Calculated properties

Calculations on ordered Ba0.8Ca0.2O in #87 (on the lattice of Sr4CaO5) with PBEsol yield an elastic constant C33 of 152.6 GPa, an elastic constant C44 of 30.25 GPa, a Poisson's ratio (Hill average) of 0.326, a longitudinal speed of sound in a polycrystal of 5.108 km/s, a transverse speed of sound in a polycrystal of 2.596 km/s and an elastic Debye temperature of 341.9 K.
With HSE06, we obtain for Ti2WP2 in #127 an elastic constant C33 of 316.9 GPa, an elastic constant C44 of 131.5 GPa, a Poisson's ratio (Hill average) of 0.251, a longitudinal speed of sound in a polycrystal of 6.657 km/s, a transverse speed of sound in a polycrystal of 3.837 km/s and an elastic Debye temperature of 528.2 K.
With PBEsol, we obtain for Li2CaGeSe4 in #121 (on the lattice of Li2PbGeSe4) an elastic constant C33 of 36.43 GPa, an elastic constant C44 of 17.68 GPa, a Poisson's ratio (Hill average) of 0.309, a longitudinal speed of sound in a polycrystal of 3.656 km/s, a transverse speed of sound in a polycrystal of 1.924 km/s and an elastic Debye temperature of 224.5 K.
Calculations on TaTi5Pt2 in P-4m2 (on the lattice of TaTi5Fe2) with HSE06 yield an elastic constant C33 of 293.9 GPa, an elastic constant C44 of 94.13 GPa, a Poisson's ratio (Hill average) of 0.330, a longitudinal speed of sound in a polycrystal of 5.709 km/s, a transverse speed of sound in a polycrystal of 2.875 km/s and an elastic Debye temperature of 390.5 K.
With PBEsol+D3, we obtain for CsClF in #139 an elastic constant C33 of 56.71 GPa, an elastic constant C44 of 4.59 GPa, a Poisson's ratio (Hill average) of 0.331, a longitudinal speed of sound in a polycrystal of 2.913 km/s, a transverse speed of sound in a polycrystal of 1.464 km/s and an elastic Debye temperature of 161.8 K.
With HSE06, we obtain for SrLa2SnO6 in #148 an elastic constant C33 of 150.6 GPa, an elastic constant C44 of 40.85 GPa, a Poisson's ratio (Hill average) of 0.278, a longitudinal speed of sound in a polycrystal of 5.203 km/s, a transverse speed of sound in a polycrystal of 2.886 km/s and an elastic Debye temperature of 382.4 K.
With r2SCAN, we obtain for Ac2SeTeH2 in #164 an elastic constant C33 of 105.0 GPa, an elastic constant C44 of 44.47 GPa, a Poisson's ratio (Hill average) of 0.226, a longitudinal speed of sound in a polycrystal of 3.928 km/s, a transverse speed of sound in a polycrystal of 2.338 km/s and an elastic Debye temperature of 267.9 K.
With HSE06, we obtain for YAuSi in #194 an elastic constant C33 of 116.5 GPa, an elastic constant C44 of 51.54 GPa, a Poisson's ratio (Hill average) of 0.271, a longitudinal speed of sound in a polycrystal of 4.626 km/s, a transverse speed of sound in a polycrystal of 2.595 km/s and an elastic Debye temperature of 313.5 K.
Calculations on ScRh4In3 in #166 with HSE06 yield an elastic constant C33 of 299.5 GPa, an elastic constant C44 of 66.23 GPa, a Poisson's ratio (Hill average) of 0.310, a longitudinal speed of sound in a polycrystal of 5.120 km/s, a transverse speed of sound in a polycrystal of 2.687 km/s and an elastic Debye temperature of 352.8 K.
With HSE06, we obtain for Nb7Sn in #139 an elastic constant C33 of 244.2 GPa, an elastic constant C44 of 23.77 GPa, a Poisson's ratio (Hill average) of 0.397, a longitudinal speed of sound in a polycrystal of 5.072 km/s, a transverse speed of sound in a polycrystal of 2.097 km/s and an elastic Debye temperature of 268.0 K.
With r2SCAN, we obtain for scheelite-type BaWO4 in I41/a (started as C2/c) (remark: doubtful: a label or description may not fit the structure that was computed) an elastic constant C33 of 85.31 GPa, an elastic constant C44 of 28.39 GPa and an energy relative to the I41/a structure of 0.000 meV/atom.
Calculations on scheelite-type PbWO4 with PBEsol yield an elastic constant C33 of 95.48 GPa, an elastic constant C44 of 23.01 GPa, a Poisson's ratio (Hill average) of 0.348, a longitudinal speed of sound in a polycrystal of 3.570 km/s, a transverse speed of sound in a polycrystal of 1.724 km/s and an elastic Debye temperature of 234.9 K.
With rev-vdW-DF2, we obtain for InSbSe2Te in P3m1 an elastic constant C33 of 44.02 GPa, an elastic constant C44 of 10.16 GPa and a Poisson's ratio (Hill average) of 0.300.
With PBEsol, we obtain for Hf6ScGaN in P3m1 an elastic constant C33 of 210.3 GPa, an elastic constant C44 of 56.18 GPa, a Poisson's ratio (Hill average) of 0.311, a longitudinal speed of sound in a polycrystal of 3.958 km/s, a transverse speed of sound in a polycrystal of 2.072 km/s and an elastic Debye temperature of 259.3 K.
With PBEsol, we obtain for Ti4Ru2NiAl9 in P4mm an elastic constant C33 of 186.1 GPa, an elastic constant C44 of 101.6 GPa, a Poisson's ratio (Hill average) of 0.288, a longitudinal speed of sound in a polycrystal of 6.840 km/s, a transverse speed of sound in a polycrystal of 3.734 km/s and an elastic Debye temperature of 507.2 K.
With PBEsol, we obtain for BaAuZn2Ge in I4mm an elastic constant C33 of 102.2 GPa, an elastic constant C44 of 38.46 GPa, a Poisson's ratio (Hill average) of 0.301, a longitudinal speed of sound in a polycrystal of 3.639 km/s, a transverse speed of sound in a polycrystal of 1.942 km/s and an elastic Debye temperature of 233.1 K.